First-principles data

HSE06 hybrid DFT run on ZrO2 (polar orthorhombic, Pca2_1) co-doped with Al on 3.12% and Sc on 3.12% of cation sites, with charge-compensating vacancies on 1.56% of the O sublattice, σ = 0, Zr30AlScO63 SQS (one configuration), monodomain, direction 1 = longest axis, direction 3 = +P defined from the fluorite structure (remark: not checked against measurements) finished: piezoelectric tensor component e33 = -1.19 C m⁻², piezoelectric tensor component e31 = -1.84 C m⁻², piezoelectric tensor component e32 = -1.65 C m⁻², piezoelectric tensor component e15 = -0.29 C m⁻², piezoelectric tensor component e24 = 0.74 C m⁻²
DFT (PBEsol) run on pseudomorphic Pt overlayer on clean ZrN(100) (remark: the same calculation in r2SCAN+rVV10 missed its lab check on wetting; includes a change of the substrate itself) finished: layer 1 addition energy per atom, relative to the equilibrium bulk metal (negative: wets) = 1.17 eV, layer-resolved formation energy per atom, ML 2, relative to unstrained bulk metal = -0.10 eV, energy per unit area to cover the bare substrate with one monolayer taken from the bulk metal = 1.78 J m-2
HSE06 on r²SCAN geometries run on scandium interstitial in amorphous Si3N4, charge state q = +2, electron chemical potential at midgap, average over the cells' most stable sites (remark: not checked against measurements; a learned potential made the glass; the guest binds to a flaw of the glass in some cells; an electronic state is unsure; the glass settled further in some cells) finished: solution energy relative to an isolated Sc atom = -4.81 eV
r²SCAN + Landauer transport run on Ti at the Σ9 (221)[1-10] symmetric tilt grain boundary in fcc Rh, substituting for Rh, 2.31 solute atoms per nm² (remark: this method missed its lab check on pure metals' clean boundaries; may not be converged) finished: increase in resistance-area product over the clean boundary = 0.118 fΩ m², specific resistance = 0.523 fΩ m², mean electron reflectivity = 54.1 %, areal Landauer conductance = 1.035 ×10¹⁵ S/m²
RPBE on rescaled rev-vdW-DF2 geometries run on Al in place of one Si atom 3.1 Å below the Ni-terminated δ-Ni2Si(100) surface, axes b < a < c (remark: the same calculation in rev-vdW-DF2 missed its lab check on pure metals) finished: segregation energy relative to the equivalent site 3.5 Å below the surface (negative if this site is favored) = 0.08 eV
HSE06 (partly with r²SCAN force constants) + T-matrix and Boltzmann transport run on Ge, substitutional P atom, charge state +1, free-carrier scattering neglected, defect concentration 1 × 10²⁰ cm⁻³ (remark: the same calculation in r2SCAN missed its lab check on dopants that give free carriers) finished: ⟨τ_ph-def⁻¹⟩ at 0.5 THz = 0.0041 ns⁻¹, ⟨τ_ph-def⁻¹⟩ at 1 THz = 0.068 ns⁻¹, ⟨τ_ph-def⁻¹⟩ at 1.5 THz = 0.42 ns⁻¹, ⟨τ_ph-def⁻¹⟩ at 2 THz = 4.8 ns⁻¹, ⟨τ_ph-def⁻¹⟩ at 3 THz = 30 ns⁻¹, ⟨τ_ph-def⁻¹⟩ at 4 THz = 34 ns⁻¹
r²SCAN+rVV10 run on F-substituted a-HfO2, 5.0 of the initial 6.7 OH per nm² exchanged for F, reaction OH(surface) + HF(g) → F(surface) + H2O(g), surface area of 1.20 nm² per cell (remark: not checked against measurements; a rebuilt layer, which a real surface needn't reach; one patch of a glass that a learned potential made) finished: mean differential reaction energy over the range from zero to this coverage = -0.46 eV, mean ΔE_rxn from 3.3 nm⁻² up to this coverage = -0.30 eV
r2SCAN meta-GGA run on amorphous InGaZnO4, O atom (bonded to 2 In, 1 Ga and 1 Zn; 3.60 Å from the defect) at interstitial H (charge +1; as a hydroxyl; nearest metals Zn at 2.3 Å, In at 2.5 Å, Zn at 2.6 Å, Ga at 2.6 Å and Zn at 2.8 Å) (remark: such values missed their lab check; a learned potential made the glass; the sign means little, as η is near 1) finished: ¹⁷O quadrupole coupling C_Q (eQV_zz/h) = 2.73 MHz, quadrupolar asymmetry = 0.91
HSE06 ΔSCF on r²SCAN+rVV10 geometries run on β-Si3N4(0001) (6.0 NH2/nm², 6.0 NH/nm²), Cl atom (bonded to Sn; accepting 2 H bonds from N; one of 4 alike) of intact adsorbed SnCl4, 0.67 nm⁻² coverage (remark: its lab check passed, but had no case like this) finished: E_B(Cl 2p3/2) (adsorbate-free surface E_vac = 0, calibrated to one experimental line) = 202.73 eV
r²SCAN+rVV10 run on amorphous Ta2O5 with 4.7 OH per nm², reaction O-H* + HfCl4 → O-HfCl3* + HCl at a full inhibitor layer of aniline (bound by aniline + OH* → C6H6N* + H2O; 3.9 per nm²), less one molecule per cell,, 1.27 nm² cell (remark: one patch of a glass that a learned potential made; the slab has a lower form) finished: d_TS(H–Cl), reacting atoms = 1.43 angstrom, d_TS(Hf–O), reacting atoms = 2.04 angstrom, d_TS(O–H), reacting atoms = 1.35 angstrom, d_TS(Hf–Cl), reacting atoms = 3.12 angstrom
r²SCAN-D4//ωB97X-D3(BJ) run on gas-phase reaction HfCpCl3 + cyclo[CH2SiH2CH2SiH2] → Hf(CH2SiH2CH2SiH2Cl)CpCl2, second reactant: a molecular model of a carbosilane ring of two Si; surface modeled: a low-k organosilicate (remark: not checked against measurements) finished: ΔH of reaction at 298 K = -5.6 kJ/mol
scalar-relativistic r²SCAN run on He + Sc system (two neutral atoms in free space), interaction energy as a fraction of the bare internuclear repulsion, lowest state identified (remark: not checked against measurements) finished: screening function χ at an internuclear separation of 3.25 Å = 0.000385, screening function χ at an internuclear separation of 3.5 Å = 0.000267